DFT results

rev-vdW-DF2 run on antiparallel bilayer of boron phosphide midway between Ab Ba and Ab Cb stacking, stacking sequence read from the bottom up, capital letters denote anions (remark: not checked against measurements) finished: energy relative to Ab Ba stacking = -19.73 meV per unit cell, vertical separation between the closest atomic planes of neighboring layers = 3.776 angstrom